DFT results

Crystal; Space group; Case; Method; Density of states within about 0.2 eV of the Fermi level [states/eV per atom]
Ru3Ir; Imm2; (100) surface, d_slab = 6.7 Å; PBE; 1.292